Compound  Space group  Case  Functional  Result
CuGeO3  No. 12  for T = 300 K  r2SCAN+rVV10  lattice contribution to the thermal conductivity parallel to a 5.4 W/m·K; phonon thermal conductivity along b 29 W/m·K; lattice thermal conductivity along [001] 4.3 W/m·K
cubic AlP  -  for T = 600 K  r²SCAN  κ_L 44 W/m·K; k_L (no isotope scattering) 44 W/m·K; lattice thermal conductivity at a grain size of 100 nm 22 W/m·K; lattice thermal diffusivity α_L 23 mm²/s; isochoric volumetric heat capacity 1.91 MJ/(m³ K); heat-capacity-weighted anharmonic phonon linewidth as a percentage of frequency 0.74
BaIn2Si3O10  P21/m  at 300 K  r²SCAN  κ_L 3.8 W/m·K; k_L (no isotope scattering) 3.8 W/m·K; lattice thermal conductivity at a grain size of 100 nm 2.6 W/m·K; lattice thermal diffusivity α_L 1.7 mm²/s; isochoric volumetric heat capacity 2.23 MJ/(m³ K); heat-capacity-weighted anharmonic phonon linewidth as a percentage of frequency 1.8
Y3O3S  No. 148  for T = 600 K  r²SCAN  lattice contribution to the thermal conductivity parallel to a 6.5 W/m·K; phonon thermal conductivity along b 6.5 W/m·K; lattice thermal conductivity along [001] 4.2 W/m·K
KScO2  R-3m  at 300 K  r²SCAN  lattice contribution to the thermal conductivity parallel to a 11 W/m·K; phonon thermal conductivity along b 11 W/m·K; lattice thermal conductivity along [001] 7.2 W/m·K
MgZn2(AsO4)2  No. 14  for T = 600 K  r²SCAN  lattice contribution to the thermal conductivity parallel to a 1.6 W/m·K; phonon thermal conductivity along b 1.1 W/m·K; lattice thermal conductivity along [001] 1.3 W/m·K
ZnAl2Te2Se2  No. 5  for T = 600 K  r2SCAN+rVV10  κ_L 3.3 W/m·K; k_L (no isotope scattering) 3.4 W/m·K; lattice thermal conductivity at a grain size of 100 nm 2.2 W/m·K; lattice thermal diffusivity α_L 2.2 mm²/s; isochoric volumetric heat capacity 1.49 MJ/(m³ K); heat-capacity-weighted anharmonic phonon linewidth as a percentage of frequency 1.9
BaAlGeF  No. 129  for T = 300 K  r²SCAN  lattice contribution to the thermal conductivity parallel to a 7.5 W/m·K; phonon thermal conductivity along b 7.5 W/m·K; lattice thermal conductivity along [001] 2.9 W/m·K
IrSbP  No. 14  for T = 300 K  r²SCAN  κ_L 34 W/m·K; k_L (no isotope scattering) 35 W/m·K; lattice thermal conductivity at a grain size of 100 nm 13 W/m·K; lattice thermal diffusivity α_L 17 mm²/s; isochoric volumetric heat capacity 1.99 MJ/(m³ K); heat-capacity-weighted anharmonic phonon linewidth as a percentage of frequency 0.35
CaSc2O4  Fd-3m  at 600 K  r²SCAN  κ_L 6.5 W/m·K; k_L (no isotope scattering) 6.5 W/m·K; lattice thermal conductivity at a grain size of 100 nm 4.9 W/m·K; lattice thermal diffusivity α_L 2.2 mm²/s; isochoric volumetric heat capacity 2.91 MJ/(m³ K); heat-capacity-weighted anharmonic phonon linewidth as a percentage of frequency 4.1
InAl2F9  P321  at 300 K  r²SCAN  κ_L 3.9 W/m·K; k_L (no isotope scattering) 3.9 W/m·K; lattice thermal conductivity at a grain size of 100 nm 3.0 W/m·K; lattice thermal diffusivity α_L 1.5 mm²/s; isochoric volumetric heat capacity 2.64 MJ/(m³ K); heat-capacity-weighted anharmonic phonon linewidth as a percentage of frequency 2.5
Ca2SnBr6  No. 162  for T = 300 K  r2SCAN+rVV10  κ_L 0.93 W/m·K; k_L (no isotope scattering) 0.93 W/m·K; lattice thermal conductivity at a grain size of 100 nm 0.81 W/m·K; lattice thermal diffusivity α_L 0.76 mm²/s; isochoric volumetric heat capacity 1.23 MJ/(m³ K); heat-capacity-weighted anharmonic phonon linewidth as a percentage of frequency 4.2